SnHf3 in #223 was studied in WC, where its V/N equals 21 Å^3/atom. Mo3TaSe6Te2 in #156 was studied in mBEEF (remark: doubtful: it includes the strain energy of another functional's geometry), where its formation energy equals -0.5 eV/atom. Zn8Cd2Se3STe6 in #6 was studied in DFT-r2SCAN, where its V/N equals 27 Å^3/atom. Within DFT-PBEsol, Ti3VN2 in Imma is found to have an a-axis length of 5.928 Å, a lattice parameter b of 6.941 Å, a c-axis lattice parameter of 6.756 Å, a calculated density of 5.318 g/cc and an average nearest-neighbor distance ⟨dNN⟩ of 2.015 Å. Zr8Y in #191 (using the ScZr8 cell parameters) was studied in v2-sregTM, where its DOS near EF (about ±0.2 eV) equals 0.704 states/eV per atom. Within DFT-HSE06, LiCo2Si in #225 is found to have an elastic tensor component C44 of 154.5 GPa, a Poisson's ratio νH in the Hill approximation of 0.202, a longitudinal wave velocity of the polycrystalline aggregate of 7.784 km s⁻¹, an isotropic aggregate VS of 4.759 km s⁻¹ and a Debye characteristic temperature from elastic data of 732.6 K. Within DFT-PBEsol, AlCo2Zr in #225 (using the ZrCo2Ga cell parameters) is found to have an average nearest-neighbor distance ⟨dNN⟩ of 2.588 Å and a mean distance between the aluminum site and the 8 closest atoms of 2.588 Å. CoCdMgAs2O8 in #1 was studied in DFT-PBEsol, where its largest on-site spin moment equals 2.571 Bohr magnetons. Within CHGNet 0.3.0 (machine-learned potential), VAgLiF6 in #149 is found to have a wavenumber of the lowest-lying optical phonon at the Brillouin zone centre (negative if imaginary) of -263.1 1/cm. Within HSE06@PBE, Al5Ga3As8 in #8 (+2.25% [001] uniaxial strain, lateral dimensions fixed) is found to have a calculated Eg^dir of 1.605 eV. Within DFT-r2SCAN, PuPd2Si2 in I4/mmm is found to have a DOS near EF (about ±0.4 eV) of 0.965 states/eV per atom and a largest on-site spin moment of 4.976 Bohr magnetons. Within SCAN+rVV10, Ga2ZnY3 in #139 ((001) plane strained biaxially by +3%) is found to have a DOS near EF (about ±0.4 eV) of 0.577 states/eV per atom. Within DFT-PBEsol, Sn2LaKO6 in #121 ((001) plane strained biaxially by +1%) is found to have a V/N of 13 Å^3/atom. Within DFT-PBEsol, FeCu2Ga in P4/mmm (on the lattice of FeNi2Ga) is found to have a DOS near EF (about ±0.2 eV) of 0.397 states/eV per atom, a mean carrier speed at the Fermi energy of 3.742 10⁵ m/s, a near-EF spin polarization of -33.03 %, a largest on-site spin moment of 1.687 Bohr magnetons and a mL (most magnetic element) of 0.033 Bohr magnetons. FeIr3 in Pm-3m (-1.6% uniaxial strain along [001]) was studied in PBEsol+SOC, where its calculated electronic band gap equals 0.0 eV. Within r²SCAN+rVV10, MnN2S2 in #164 is found to have a calculated density of 2.609 g/cc, an average nearest-neighbor distance ⟨dNN⟩ of 1.845 Å, an a-axis length of 3.357 Å, a c-axis lattice parameter of 9.593 Å and a mean distance between the sulfur site and the 3 closest atoms of 2.337 Å.